Calculated properties

an unsupported slab model of β-Ga<sub>2</sub>O<sub>3</sub>(100) built from 6 cation layers of the C2/m crystal (indexed on a 12.2 × 3.0 × 5.8 Å cell, 2×1 cell, bare, doped with 1 Si for Ga and 1 N for O per 35 Å² cell, dopants in the outermost cation layer) was studied in one-shot HSE06 on r2SCAN+rVV10 orbitals and geometries (remark: the same calculation in r2SCAN+rVV10 missed its lab check), where its segregation energy from the film's middle (negative if favorable) equals 0.178 eV per Si.
Within LDA on r2SCAN+rVV10 geometries, a freestanding (-111)-oriented monoclinic Hf<sub>0.5</sub>Zr<sub>0.5</sub>O<sub>2</sub> (P21/c) thin film with a thickness of 6 cation layers (Hf and Zr in alternate planes, with 2 H2O taken up on each face, doped with 1 Si for Hf per 44 Å² cell, dopants in the outermost cation layer at the face with the higher vacuum level before doping) (remark: the same calculation in r2SCAN+rVV10 missed its lab check; includes a lasting rearrangement of the host) is found to have a segregation energy from the film's middle (negative if favorable) of -1.571 eV per Si.